First-principles data

1. Ge2Ni2PtRuSi2 in #6, 1 + 1 superlattice: LDA (remark: doubtful: the average over energy may be far from the value at the Fermi level itself, and can even change the other way) electronic density of states near the Fermi level (within about 0.4 eV) 0.355 states/eV per atom
2. strontium gallium silicide (SrGaSi) in #51, 1 + 1 superlattice: r2SCAN electronic density of states near the Fermi level (within about 0.4 eV) 0.405 states/eV per atom
3. CdIMnP in #156: PBEsol electronic density of states near the Fermi level (within about 0.4 eV) 0.451 states/eV per atom, spin polarisation near the Fermi level -14.09 %, maximum site-projected spin moment 3.800 Bohr magnetons
4. As2Ge2P2PbSn in #8, 2 + 2 superlattice: r2SCAN+SOC electronic density of states near the Fermi level (within about 0.4 eV) 0.291 states/eV per atom